{"compound": "ReTeS", "space_group": "F-43m", "method": "r2SCAN+rVV10", "formation energy per atom [eV/atom]": -0.45}
{"compound": "Pd2MnSc", "space_group": "P4/mmm", "method": "DFT-r2SCAN", "ρ [g cm⁻³]": 8.06, "signed distance to the hull of all other phases (positive above) [meV/atom]": 14, "atomisation energy per atom [eV/atom]": 4.58, "electronic DOS g(EF) [per eV per atom]": 0.50}
{"compound": "LuCu", "space_group": "Pm-3m", "method": "r2SCAN+rVV10", "ωp,mid/ωp,max (principal values)": 1, "solar-weighted absorptance of a planar surface [%]": 34, "visible light transmission (VLT) at 10 nm film thickness [%]": 55}
{"compound": "HfCsO2F(102) surface", "space_group": "P4/mmm", "method": "r2SCAN+rVV10", "surface energy σ [J m-2]": 0.90}
{"compound": "V2WO8", "space_group": "Pmmn", "method": "r2SCAN+U", "ρ [g cm⁻³]": 4.82, "signed distance to the hull of all other phases (positive above) [meV/atom]": 25}
{"compound": "MnUC2", "space_group": "P4/nmm", "method": "DFT-r2SCAN", "magnetic moment per atom [μB/atom]": 0.00}
{"compound": "ThPbTeO6", "space_group": "P2_12_12_1", "method": "DFT-PBEsol", "incompressibility [GPa]": 119}
{"compound": "beta-MnO2", "space_group": "P42/mnm", "system": "(310) surface", "method": "DFT-r2SCAN", "remark": "may be polar", "surface energy σ [J m-2]": 1.56}